{"compound": "NaLiCuPS4", "space_group": "I-4, tetragonal", "system": "-0.8% biaxial strain in the (001) plane", "method": "r2SCAN+D3(BJ)", "static dielectric constant κ": 7.9}
{"compound": "MgBi2O6", "space_group": "P-31m, trigonal", "method": "r2SCAN+D3(BJ)-ATM", "remark": "doubtful", "static dielectric constant κ": 12.5}
{"compound": "RbKCaH4", "space_group": "I4mm, tetragonal", "method": "PBEsol", "static dielectric constant κ": 12.9}
{"compound": "MgCdZn2SeS3", "space_group": "Cm, monoclinic", "method": "PBEsol", "static dielectric constant κ": 8.9}
{"compound": "Cu2B2SSe3", "space_group": "C2, monoclinic", "method": "PBEsol", "remark": "doubtful", "static dielectric constant κ": 10.6}
{"compound": "2H-YCuO2", "space_group": "P63/mmc, hexagonal", "system": "+0.8% uniaxial strain along [0001]", "method": "r2SCAN", "static dielectric constant κ": 10.3}
{"compound": "AgAuBi2O4", "space_group": "C2/m, monoclinic", "method": "PBEsol", "static dielectric constant κ": 24.9}
{"compound": "Ba2AuP", "space_group": "Fm-3m, cubic", "system": "+1.5% biaxial strain in the (111) plane, other dimensions held", "method": "PBEsol", "remark": "doubtful", "static dielectric constant κ": 39.8}
{"compound": "Li2ClBr", "space_group": "P-4m2, tetragonal", "system": "at 1 GPa", "method": "r2SCAN", "static dielectric constant κ": 4.4}
{"compound": "zircon LuVO4", "system": "-1% uniaxial strain along [110]", "method": "r2SCAN", "static dielectric constant κ": 11.6}
{"compound": "Zn3CdAl2P2N8", "space_group": "P1, triclinic", "method": "PBEsol", "static dielectric constant κ": 10.1}
{"compound": "Mg3Hf2TiIr3Al3", "space_group": "Imm2, orthorhombic", "system": "+1.5% biaxial strain in the (001) plane, other dimensions held", "method": "PBEsol", "remark": "doubtful", "static dielectric constant κ": 40.2}